Sc2(HPO3)3 (10-11) surface (space group P63/m, no. 176), outermost layer H, subsurface O and ScPO2, from the bulk band edges; r²SCAN; IP 7.73 eV
monoclinic zirconia, Ca-on-Zr substitution next to a Ta-on-Zr substitution; PBE0; association energy for (Ca_Zr–Ta_Zr) (q = -1) from Ca_Zr (q = -2) + Ta_Zr (q = +1) (energy released on pairing) 0.51 eV; association energy for (Ca_Zr–Ta_Zr) (q = -2) from Ca_Zr (q = -2) + Ta_Zr (q = 0) (energy released on pairing) 0.13 eV